First-principles data

[r²SCAN+rVV10] TaHfW3 in I4mm, on the lattice of TaNbW3: electronic DOS in a window of about ±0.2 eV centered on the Fermi energy = 0.783 states/eV per atom